Q: What does r2SCAN+rVV10 give for S10 Ta4 Ti1 [R3m, No. 160] (remark: the magnetic order is undecided)?
A: The maximum local magnetic moment is 0.30 Bohr magnetons, the magnetization is 0.11 T, the absolute spin polarisation at the Fermi level is 47 % and the lowest energy among non-FM spin configurations, referenced to FM is 0.0 meV per magnetic atom.

Q: What does r2SCAN give for RhZn [Pm-3m]?
A: The ΔEf is -0.44 eV per atom.

Q: What does r2SCAN give for CaGeO3 [Cmcm]?
A: The net spin moment is 0.00 μ_B/atom.

Q: What does r2SCAN give for the (101) facet of Ga7 Mn9 [P4mm, No. 99] (remark: on the Mn5Ga3 side of (101), next to Mn)?
A: The r2SCAN E_act for H2O_ads dissociation is 0.85 eV, the dissociative adsorption barrier of gas-phase H2O (r2SCAN) is 0.33 eV, the r2SCAN dissociative adsorption energy of H2O (adjacent fragments) is -1.73 eV and the energy of the H2O dissociation transition state with the r2SCAN functional is 0.335 eV.

Task: estimate the r2SCAN result for Fe3 Ni1 [P4/mmm, No. 123].
Answer: mean energy for a set of vacant lattice sites 1.57 eV

Task: estimate the r2SCAN result for Zr4ON3 [Cmmm].
Answer: Wulff shape elongation 1.02, flatness of the Wulff construction 1.08, largest {hkl} Wulff area fraction 44 %, area-averaged γ of the equilibrium crystal shape (ECS) 1.644 J/m², E_f of a 5 nm nanoparticle -1.944 eV per atom and sphericity Ψ of the equilibrium particle shape 0.88

As measured, OsSi2 (Cmce) has a formation enthalpy of -114.7 kJ/mol, or -0.3963 eV/atom.
Q: What does r2SCAN give for osmium disilicide [Cmce, No. 64]?
A: The ΔEf is -0.48 eV per atom.

Task: estimate the r2SCAN+rVV10 result for NASICON-type KZr2(AsO4)3.
Answer: Wulff shape elongation 1.06, flatness of the Wulff construction 1, largest {hkl} Wulff area fraction 87 %, area-averaged γ of the equilibrium crystal shape (ECS) 0.80 J/m², E_f of a 5 nm nanoparticle -2.196 eV per atom and sphericity Ψ of the equilibrium particle shape 0.85

Q: What does r2SCAN give for Cu72TlSi23 [P-6m2] (no spin)?
A: The density is 7.98 g/cc, the crystal binding energy relative to isolated atoms is 4.10 eV per atom and the density of states at the Fermi level is 0.259 per eV per atom.

Q: What does r2SCAN+rVV10 give for the (021) surface of FeSn15Te16 [Fmm2]?
A: The surface energy is 0.34 J/m².

Task: estimate the r2SCAN+rVV10 result for Mg4GeSi [R-3m].
Answer: ΔEf -0.28 eV per atom

Task: estimate the r2SCAN result for the (10-10) facet of Os1 Ru3 [P63/mmc, No. 194].
Answer: electron work function 4.75 eV